{"formula": "Ga3Al3AsSb5", "sg": "Pm, #6", "case": "Sn on the Ga site (Sn_Ga) (site 1 of 3), 1 out of 6", "xc": "HSE", "calculated largest energy gap near the Fermi level [eV]": 0.480, "calculated highest occupied to lowest unoccupied eigenvalue gap [eV]": 0.000}
{"formula": "TiRh3In2", "sg": "P4/mmm, #123", "case": "Ta on the Ti site (Ta_Ti), 1 out of 4", "xc": "GGA-PBEsol", "mean density of states in a window of roughly ±0.4 eV centred on EF [states/eV per atom]": 0.617}
{"formula": "SrIrIn2", "sg": "Cmcm, #63", "case": "(001)-oriented surface, slab thickness = 12.1 Å", "xc": "DFT-LDA", "mean density of states in a window of roughly ±0.2 eV centred on EF [states/eV per atom]": 0.594}
{"formula": "CuC4N2H4Cl2", "sg": "C2/m", "xc": "r2SCAN+D3(BJ)", "remark": "doubtful", "average electron effective mass [m0]": 2.90}
{"formula": "La3YBiSb3", "sg": "Amm2, #38", "xc": "r²SCAN", "mean density of states in a window of roughly ±0.4 eV centred on EF [states/eV per atom]": 0.124, "alloy formation enthalpy from the Cmmm parent compounds La3YSb4 and La3YBi4 [meV/atom]": 0.004}
{"formula": "LiCN", "sg": "Pnma, #62", "case": "(010)-oriented surface, slab thickness = 9.1 Å", "xc": "GGA-PBEsol", "E_vac − E_VBM [eV]": 7.7}
{"formula": "CaRuC", "sg": "P4/nmm, #129", "xc": "HSE", "cell volume per atom [Å3/atom]": 19}
{"formula": "Ta3WCo8", "sg": "P3m1, #156", "case": "neutral Co vacancy defect (Vac_Co) (site 3 of 4), 36-atom cell, μi = μi(pure element)", "xc": "MACE-MPA-0 (machine-learned potential)", "defect formation energy [eV]": 2.0}
{"formula": "Mg4ZrNb3N8", "sg": "R-3m", "case": "neutral N interstitial, 32-atom cell, from the pure elements", "xc": "MACE-MPA-0 (machine-learned potential)", "remark": "doubtful", "defect formation energy [eV]": 2.7}
{"formula": "BaCo3NiO8", "sg": "R-3m, #166", "case": "Ir on the Ni site (Ir_Ni), 1 out of 4", "xc": "HISS", "total magnetic moment per cell [μ_B]": 5, "maximum spin magnetic moment on a single atom [μ_B]": 1.119}
{"formula": "Rb2ZnP2Se6", "sg": "P-1", "case": "Cl substituting for Se (site 5 of 6), 1 in 24", "xc": "HSE", "calculated largest energy gap near the Fermi level [eV]": 1.463, "calculated highest occupied to lowest unoccupied eigenvalue gap [eV]": 1.136, "total magnetic moment per cell [μ_B]": 1, "maximum spin magnetic moment on a single atom [μ_B]": 0.241}
{"formula": "Mg3HfZr12", "sg": "P4/mmm, #123", "xc": "r²SCAN", "mean density of states in a window of roughly ±0.4 eV centred on EF [states/eV per atom]": 1.052}